Crystal, Case, Functional, Remark, Calculated mean energy of the Se p level in the gap (above the valence band edge) [eV], Calculated bottom of the Se p level in the gap (above the valence band edge) [eV], Calculated top of the Se p level in the gap (above the valence band edge) [eV], Se p gap-state occupancy [%], Share on Se of the Se p level in the gap [%]
"Se-doped ZnO (P63mc, 6.25% of O sites substituted, 2.6×10²¹ cm⁻³)", "neutral dopants in a periodic supercell, undoped r2SCAN lattice parameters, without SOC", LAK on r2SCAN geometries, not checked against measurements; the valence band edge is ill-defined, 0.24, -0.11, 0.64, 100, 29